Computed values

We ran PBEsol on the (110) B2 CsBr surface (18.0 Å thick film) and found that its EA is 1.25 eV.
When the (112̄0) ordered Ga₀.₄Al₀.₆As surface (R3m) (8.1 Å thick film) is calculated with HSE06, the theoretical band gap is 1.76 eV.
When the (112̄0) Ga₂InPAs₂ surface (P3m1) (8.1 Å thick film) is calculated with PW91 (remark: doubtful: it includes the strain energy of another functional's geometry), the surface energy σ is 0.48 J m-2.
When a 2D slab of BiSb₃S₃Te₃ (Cm) (thickness 1 layer) is calculated with PBEsol+D3(BJ) (remark: doubtful), the EA is 4.88 eV.
We ran PBEsol on the (112̄0) AlInCdO₄ surface (R3m) (5.0 Å thick film) and found that its valence band maximum below the vacuum level is 5.69 eV.
We ran PBEsol on the (010) Ti₂N₂O surface (Cmc2₁) (6.0 Å thick film) and found that its surface energy σ is 1.42 J m-2.
When a neutral Pd vacancy (10-fold site) in Pd6AlBBi (P-6) (27-atom cell) is calculated with r2SCAN, the density of states within about 0.4 eV of the Fermi energy is 0.336 states/eV per atom.
We ran PBE on a neutral Ni monovacancy (V_{Ni}) in NiTiSi₄ (R3̄m) (24-atom simulation cell, with respect to the elemental phases) and found that its formation energy E_f is 1.81 eV.
We ran PBEsol on a neutral N monovacancy (V_{N}) (site 1 of 5) in ordered Sc₀.₄In₀.₄Al₀.₂N (Imm2) (30-atom supercell) and found that its average outward displacement of the defect's nearest neighbors is -0.018 Å and its maximum host-atom displacement Δr_max is 0.117 Å.
When a 2D slab of AlAgCl₄ (C2/m) (3L) is calculated with HSE06@PBE, the valence band maximum below the vacuum level is 7.67 eV.
When CdZn3S4 (Amm2) is calculated with SevenNet-l3i5 (machine-learned potential), the cell volume per atom is 22.7 Å³ per atom.
We ran HSE06@PBE on the (110) ordered Ga₀.₅Al₀.₅N surface (P4/mmm) (4.1 Å thick film) and found that its theoretical minimum vertical band gap is 3.041 eV.
We ran PBE on a (11-20) film of CaSi2 (about 10 Å thick, with Ba for the outermost Ca) and found that its density of states within about 0.2 eV of the Fermi energy is 0.235 states/eV per atom.
When ordered In₀.₅Ga₀.₅AlO₃ (Cm) is calculated with PBE, the harmonic average of the effective mass of holes over crystal directions is 4.840 m0.
We ran GLLB-SC on a 2D slab of ordered Sn₀.₅Ge₀.₅Se₀.₅Te₀.₅ (P2₁/m) (2L) and found that its theoretical band gap is 1.24 eV.
When a 2D slab of MoTaSe₄ is calculated with r2SCAN (remark: doubtful), the density of states within about 0.4 eV of the Fermi energy is 0.453 states/eV per atom.